Simulation summary

Formula	Symmetry	Case	Functional	Remark	Result
ordered Hf0.4Ti0.6N	R-3m, #166	Zr-on-Ti substitution (ZrTi) (site 1 of 2), Zr doping level: 11.1%	PBEsol	-	electronic DOS in a window of about ±0.4 eV centered on the Fermi energy 0.373 states/eV per atom
FeI2	P-3m1	neutral Fe vacancy, 24-atom cell	r²SCAN+rVV10	-	electronic DOS in a window of about ±0.4 eV centered on the Fermi energy 0.670 states/eV per atom; spin polarisation near the Fermi level -21.79 %; cell spin magnetic moment 2.554 μB; maximum atom-resolved spin moment 3.678 μB
TiNbW2S4Se4	P-6m2, #187	Sb-on-Se substitution (SbSe) (site 1 of 2), Sb doping level: 25%	r²SCAN+D3(BJ)-ATM	-	electronic DOS in a window of about ±0.4 eV centered on the Fermi energy 0.538 states/eV per atom
WSiC2	R3m, #160	neutral C vacancy (VC) (4-fold site), periodic cell with 28 atoms	PBEsol	-	electronic DOS in a window of about ±0.4 eV centered on the Fermi energy 0.403 states/eV per atom
Co	Fm-3m	V substituting for Co, 1 in 27	PBE	doubtful	electronic DOS in a window of about ±0.4 eV centered on the Fermi energy 1.135 states/eV per atom; spin polarisation near the Fermi level -66.75 %; cell spin magnetic moment 40.85 μB; maximum atom-resolved spin moment 1.782 μB
TiSn2NbS8	P3m1, #156	As-on-S substitution (AsS) (site 2 of 8), As doping level: 12.5%	PBE+D3(BJ)	-	electronic DOS in a window of about ±0.4 eV centered on the Fermi energy 0.341 states/eV per atom
GeSi2C2Sn	P3m1, #156	neutral C antisite on the Ge site (CGe), periodic cell with 24 atoms	PBE	doubtful	electronic DOS in a window of about ±0.4 eV centered on the Fermi energy 0.133 states/eV per atom
MoAlB MAB phase	Cmcm	Ga substituting for Al, 25% Ga	PBEsol	-	electronic DOS in a window of about ±0.4 eV centered on the Fermi energy 0.229 states/eV per atom